DFT results

RbB5O6(OH)4·2H2O (Aea2), (010) surface, ending in H over H by r2SCAN+rVV10 => cleavage energy 31.3 meV/Å², empty surface states below conduction bottom 0.19 eV, tensile surface stress averaged over directions -0.1 N/m
PdSeO3 (P21/m, #11), (001) facet, Se termination above 2 O by r2SCAN+rVV10 => cleavage energy 27.2 meV/Å², tensile surface stress averaged over directions 0.0 N/m
NiPtSe4 (P2/m), (100) surface, ending in Se over Se and NiPt by r2SCAN+rVV10 => cleavage energy 31.3 meV/Å², tensile surface stress averaged over directions 0.9 N/m
Sn2Se3S (P-1, #2), (100) facet, 3 Se termination above S by r2SCAN+rVV10 => cleavage energy 16.6 meV/Å², tensile surface stress averaged over directions 0.1 N/m